Relaxed structures from a DFT study of Li on Ge's site in GeSi3 (P-4m2)

They can include metastable forms and reference structures, such as a clean host or a free molecule. Learned potentials proposed many of the starting structures, and made any amorphous part.

A periodic cell (Ge11LiSi36, charge +1, atomic moments summing to 0.8 μB), relaxed in r2SCAN with forces of up to 0.12 eV/Å left:
48
Lattice="-3.8855 -7.7711 -5.4926 3.8855 -7.7711 5.4926 -7.7711 3.8855 5.4926" pbc="T T T"
Si -1.948 -5.841 -2.754
Si -1.914 -9.702 -2.677
Si -5.797 -5.854 -2.747
Si -1.939 -11.666 -1.358
Si -5.839 -7.756 -1.355
Si -1.929 -7.746 -1.369
Si -5.795 -3.893 -1.4
Si -1.97 -3.877 -1.393
Ge 0.009 -11.775 0.015
Ge -3.888 -11.644 0.021
Ge 0.009 -7.763 0.017
Ge -7.778 -7.746 0.036
Ge -3.875 -7.741 0.013
Ge -7.724 -3.872 0.034
Ge -3.883 -3.871 0.032
Ge -0.015 -3.781 -0.021
Si 0.008 -13.793 1.382
Si -0.006 -9.755 1.408
Si -3.863 -9.688 1.394
Si -7.776 -5.814 1.432
Si -3.891 -5.814 1.428
Si -0.019 -5.781 1.413
Si -7.763 -1.918 1.419
Si -3.885 -1.931 1.429
Si -0.011 -1.976 1.606
Si -5.811 -9.647 2.717
Si -1.936 -9.718 2.76
Si -5.835 -5.801 2.772
Si -1.948 -5.811 2.768
Si -5.831 -1.911 2.767
Si -1.98 -1.94 2.821
Si -5.633 -11.593 3.978
Si 1.743 -7.734 3.967
Si -1.952 -7.769 4.096
Si -5.828 -7.749 4.104
Si -5.831 -3.857 4.105
Si -1.957 -3.898 4.142
Si -5.82 0.034 4.113
Li -7.769 3.443 5.142
Ge -3.887 -7.758 5.504
Ge -0.03 -7.756 5.532
Ge -3.902 -3.873 5.519
Si -3.887 -5.818 6.904
Si 0.018 -5.807 6.919
Si -3.889 -1.929 6.902
Si -5.833 -5.85 8.225
Si -1.939 -5.816 8.237
Si -5.843 -1.879 8.214

A periodic cell (Ge11LiSi36, charge -1), relaxed in r2SCAN with forces of up to 0.12 eV/Å left:
48
Lattice="-3.8855 -7.7711 -5.4926 3.8855 -7.7711 5.4926 -7.7711 3.8855 5.4926" pbc="T T T"
Si -1.946 -9.724 -2.738
Si -5.876 -5.82 -2.683
Si -1.895 -5.813 -2.675
Si -1.96 -11.722 -1.435
Si -5.845 -7.786 -1.37
Si -1.913 -7.791 -1.384
Si -5.829 -3.869 -1.357
Si -1.914 -3.847 -1.381
Ge -0.02 -11.809 -0.022
Ge -3.871 -7.786 -0.008
Ge -7.786 -3.907 -0.014
Ge -3.864 -3.893 0.012
Si 0.004 -9.798 1.381
Si -3.89 -9.738 1.385
Si -3.889 -5.852 1.401
Si -7.777 -5.847 1.405
Si 0.008 -5.784 1.377
Si -7.782 -1.963 1.392
Si -3.883 -1.939 1.396
Si 0.027 -1.754 1.392
Si -0.004 -13.602 1.642
Si -5.811 -9.804 2.735
Si -1.942 -9.742 2.728
Si 1.913 -5.904 2.734
Si -1.935 -5.836 2.726
Si -5.836 -1.966 2.737
Si -1.919 -1.918 2.724
Si -5.839 -5.878 2.752
Si -5.82 -11.75 4.068
Si -5.837 -7.855 4.073
Si -1.947 -7.793 4.069
Si 1.987 -7.845 4.081
Si -5.824 -3.918 4.078
Si -1.93 -3.889 4.062
Si -5.823 -0.01 4.069
Li -7.732 -11.274 5.326
Ge 0.023 -7.813 5.414
Ge -3.893 -7.801 5.467
Ge -7.751 -3.904 5.503
Ge -3.872 -3.914 5.473
Ge 0.004 -3.914 5.477
Ge -3.904 -0.036 5.517
Ge -7.748 0.134 5.495
Si 0.02 -5.888 6.843
Si -3.875 -5.869 6.875
Si -3.893 -1.99 6.905
Si -1.896 -5.854 8.187
Si -5.838 -5.844 8.195

A periodic cell (Ge11LiSi36, charge -1), relaxed in r2SCAN with forces of up to 0.29 eV/Å left:
48
Lattice="-3.8855 -7.7711 -5.4926 3.8855 -7.7711 5.4926 -7.7711 3.8855 5.4926" pbc="T T T"
Si -1.9 -9.724 -2.679
Si -5.831 -5.837 -2.723
Si -1.946 -11.702 -1.397
Si -5.834 -7.761 -1.358
Si -1.907 -7.755 -1.386
Si -5.798 -3.881 -1.377
Si -1.931 -3.835 -1.403
Ge -0.009 -11.787 0.001
Ge -3.878 -11.662 0.016
Ge -7.773 -7.768 0.04
Ge -3.855 -7.751 0.001
Ge -7.755 -3.878 -0.022
Ge -3.853 -3.875 0.016
Si 0.014 -9.768 1.392
Si -3.87 -9.694 1.389
Si -7.769 -5.807 1.412
Si -3.881 -5.82 1.417
Si -0.004 -5.767 1.38
Si -7.761 -1.939 1.399
Si -3.868 -1.917 1.399
Si -0.002 -13.7 1.484
Si 0.012 -1.942 1.603
Si -5.786 -9.731 2.734
Si -1.93 -9.724 2.745
Si 1.927 -9.685 2.733
Si 1.895 -5.839 2.722
Si -5.833 -5.829 2.766
Si -1.938 -5.82 2.755
Si -1.964 -1.95 2.816
Si -9.692 -1.935 2.761
Si -5.817 -1.919 2.752
Si 1.925 -7.741 4.042
Si -5.784 -11.633 4.066
Si -5.837 -7.797 4.091
Si -1.945 -7.778 4.1
Si -5.815 -3.873 4.095
Si -1.955 -3.906 4.135
Si -5.807 0.044 4.087
Li -7.791 3.647 5.323
Ge 0.027 -7.775 5.439
Ge -3.897 -7.767 5.492
Ge -7.753 -3.878 5.507
Ge -3.891 -3.892 5.532
Ge -7.764 0.11 5.473
Si 0.009 -5.861 6.879
Si -3.88 -5.842 6.919
Si -3.887 -1.944 6.924
Si -1.898 -5.787 8.23

A periodic cell (Ge23LiSi72, charge -1), relaxed in r2SCAN with forces of up to 0.12 eV/Å left:
96
Lattice="7.7711 0 -10.9852 3.8855 11.6566 -5.4926 7.7711 3.8855 10.9852" pbc="T T T"
Si 9.751 9.724 -13.734
Si 9.731 7.761 -12.402
Si 9.708 11.662 -12.381
Si 13.608 11.651 -12.383
Ge 11.66 7.758 -10.979
Ge 11.657 11.651 -10.987
Si 7.691 1.814 -9.573
Si 7.762 5.776 -9.606
Si 11.643 5.809 -9.584
Si 7.793 9.673 -9.63
Si 11.66 9.711 -9.583
Si 15.555 13.604 -9.586
Si 9.652 1.918 -8.257
Si 9.704 9.707 -8.256
Si 5.82 1.969 -8.204
Si 5.829 5.814 -8.241
Si 9.695 5.797 -8.249
Si 13.608 9.718 -8.246
Si 5.827 11.561 -6.987
Si 5.801 3.89 -6.865
Si 9.703 3.854 -6.9
Si 5.825 7.759 -6.903
Si 9.693 7.763 -6.925
Si 13.598 7.774 -6.91
Si 9.695 11.64 -6.889
Si 13.611 11.663 -6.897
Ge 3.87 3.902 -5.465
Ge 7.763 3.876 -5.491
Ge 11.646 3.882 -5.502
Ge 3.904 7.821 -5.463
Ge 7.766 7.763 -5.498
Ge 11.633 7.789 -5.537
Ge 7.714 11.633 -5.511
Ge 11.657 11.656 -5.502
Ge 15.559 11.672 -5.492
Si 3.861 1.928 -4.08
Si 7.765 1.935 -4.081
Si 3.883 5.842 -4.081
Si 7.767 5.822 -4.088
Si 11.626 5.859 -4.141
Si 7.774 9.704 -4.084
Si 11.663 9.716 -4.102
Si 15.55 9.722 -4.098
Si 11.657 13.603 -4.096
Si 15.582 13.631 -4.105
Si 3.983 9.714 -3.991
Si 9.714 5.829 -2.755
Si 13.55 5.867 -2.82
Si 9.72 9.707 -2.756
Si 13.606 9.714 -2.758
Si 9.695 13.588 -2.768
Si 13.621 13.613 -2.768
Si 5.81 1.925 -2.742
Si 9.721 1.947 -2.75
Si 1.946 5.812 -2.742
Si 5.828 5.822 -2.739
Si 5.874 9.662 -2.674
Si 13.634 3.985 -1.489
Si 1.915 3.85 -1.397
Si 5.817 3.875 -1.404
Si 9.731 3.893 -1.4
Si 9.723 7.77 -1.402
Si 13.601 7.772 -1.417
Si 9.716 11.654 -1.415
Si 13.608 11.664 -1.428
Si 5.866 7.738 -1.349
Ge 3.869 3.862 -0.007
Ge 7.775 3.884 -0.011
Ge 11.72 3.907 -0.038
Ge 15.519 7.677 0.019
Ge 7.806 7.758 0.038
Ge 11.663 7.768 -0.003
Ge 15.556 11.616 -0.03
Ge 7.776 11.661 -0.004
Ge 11.664 11.661 -0.021
Ge 15.536 15.53 0.004
Si 3.841 1.92 1.398
Si 7.782 5.815 1.421
Si 11.668 5.828 1.408
Si 7.791 9.729 1.412
Si 11.664 9.724 1.393
Si 11.656 13.598 1.388
Si 5.822 5.818 2.738
Si 9.721 13.649 2.744
Si 13.63 13.551 2.683
Si 9.727 5.833 2.75
Si 9.735 9.749 2.755
Si 5.817 3.876 4.079
Si 9.717 3.891 4.086
Si 9.722 7.792 4.085
Si 9.736 11.707 4.1
Ge 7.765 3.884 5.478
Ge 7.774 7.779 5.474
Li 11.626 15.453 5.464
Si 7.756 5.84 6.874
Si 9.681 5.789 8.241

A periodic cell (Ge23LiSi72, charge -1), relaxed in r2SCAN:
96
Lattice="7.7711 0 -10.9852 3.8855 11.6566 -5.4926 7.7711 3.8855 10.9852" pbc="T T T"
Si 9.742 7.799 -12.437
Si 9.7 11.673 -12.372
Si 13.602 11.664 -12.379
Ge 7.755 3.787 -10.951
Ge 7.801 7.753 -11.026
Ge 11.658 7.783 -10.997
Ge 11.652 11.657 -10.979
Si 7.773 5.787 -9.606
Si 11.649 5.835 -9.589
Si 7.786 9.689 -9.619
Si 11.661 9.718 -9.575
Si 15.532 13.59 -9.597
Si 7.747 1.867 -9.431
Si 5.8 1.982 -8.18
Si 9.71 1.969 -8.192
Si 5.831 5.824 -8.241
Si 9.704 5.827 -8.247
Si 9.708 9.717 -8.247
Si 13.607 9.709 -8.229
Si 5.799 3.909 -6.855
Si 9.728 3.907 -6.868
Si 5.827 7.765 -6.898
Si 9.699 7.779 -6.91
Si 13.599 7.767 -6.886
Si 5.939 11.522 -6.91
Si 9.753 11.657 -6.887
Si 13.622 11.66 -6.888
Ge 7.765 3.892 -5.486
Ge 11.659 3.901 -5.471
Ge 7.766 7.775 -5.494
Ge 11.638 7.775 -5.51
Ge 3.89 7.886 -5.484
Ge 7.821 11.646 -5.488
Ge 11.689 11.655 -5.486
Ge 15.565 11.662 -5.487
Ge 3.867 3.934 -5.448
Si 3.942 9.91 -4.16
Si 3.857 1.945 -4.058
Si 7.764 1.949 -4.084
Si 7.765 5.839 -4.083
Si 3.872 5.895 -4.082
Si 11.647 5.856 -4.09
Si 7.796 9.715 -4.076
Si 11.668 9.71 -4.088
Si 15.538 9.714 -4.086
Si 11.656 13.608 -4.088
Si 15.546 13.625 -4.101
Si 5.827 9.749 -2.769
Si 17.525 13.669 -2.807
Si 1.911 1.881 -2.698
Si 5.817 1.944 -2.738
Si 9.711 1.943 -2.745
Si 5.816 5.848 -2.747
Si 9.706 5.825 -2.745
Si 13.555 5.778 -2.735
Si 9.732 9.703 -2.738
Si 13.603 9.691 -2.733
Si 17.479 9.712 -2.742
Si 13.608 13.599 -2.748
Si 1.919 3.853 -1.383
Si 5.8 3.897 -1.4
Si 9.684 3.888 -1.393
Si 13.589 3.851 -1.394
Si 13.603 7.73 -1.398
Si 5.83 7.799 -1.412
Si 9.723 7.766 -1.394
Si 9.714 11.655 -1.402
Si 13.601 11.652 -1.406
Li 15.599 4.258 -0.253
Ge 3.865 3.878 0.005
Ge 7.742 3.89 -0.006
Ge 11.64 3.89 -0.039
Ge 7.775 7.783 -0.002
Ge 11.663 7.763 0.01
Ge 7.763 11.649 -0.005
Ge 11.657 11.659 0.002
Si 3.868 1.938 1.415
Si 7.766 5.838 1.401
Si 11.661 5.818 1.406
Si 7.779 9.722 1.413
Si 11.656 9.716 1.407
Si 11.642 13.602 1.411
Si 5.822 1.941 2.745
Si 5.823 5.829 2.741
Si 9.718 5.832 2.744
Si 9.674 13.621 2.731
Si 13.63 13.556 2.697
Si 9.718 9.72 2.763
Si 5.823 3.889 4.094
Si 9.711 3.892 4.09
Si 9.713 7.775 4.105
Si 9.727 11.684 4.086
Ge 7.77 3.882 5.493
Ge 11.644 3.889 5.508
Ge 7.77 7.752 5.511
Si 7.746 5.81 6.928
